Computed values

| Crystal | Space group | Method | Formation enthalpy [eV atom⁻¹] |
|---|---|---|---|
| Pr3CoGe2 | Pnma | r2SCAN | -0.7 |
| LaRh3As2 | #12 | r2SCAN | -1.0 |
| In3Ga9Al2 | #71 | r2SCAN | 0.1 |
| Li2NpSnBr8 | P-1 | r2SCAN+U | -1.4 |
| Ti4Nb3 | #11 | r2SCAN | 0.1 |
| LiReCl6 | #12 | r2SCAN+rVV10 | -1.1 |
| Ti3CrIr2 | #65 | r2SCAN | -0.7 |
| Hf2IrPt | Cmcm | r2SCAN | -1.1 |
| C10H18O4 | #2 | r2SCAN+rVV10 | -0.4 |
| Pd2HfGe | #63 | r2SCAN | -0.7 |
| Na2BiNi2O6 | #12 | r2SCAN+U | -1.3 |
| Fr3Rh2H9 | #194 | r2SCAN | -0.3 |
| BaPt2Al | #59 | r2SCAN | -1.0 |
| Y2Pa2Se7 | Imm2 | r2SCAN | -1.9 |
| V5Co8 | #166 | r2SCAN | 0.0 |
| V3IrPt2 | Imma | r2SCAN | -0.6 |
| Mg3Ag2Sn | #123 | r2SCAN | -0.2 |
| Rb4IBr3 | #139 | r2SCAN+rVV10 | -1.9 |
| Ba9Ca3La4Fe8O30 | #1 | r2SCAN+U | -2.8 |
| MnCo4Al3 | #47 | r2SCAN | -0.4 |
| C6H14N4S2 | #2 | r2SCAN+rVV10 | -0.1 |
| Sc2HfTiAs4 | #10 | r2SCAN | -1.3 |
| Ca2AgGa7 | #99 | r2SCAN | -0.4 |
| BaAg2F6 | #15 | r2SCAN | -2.2 |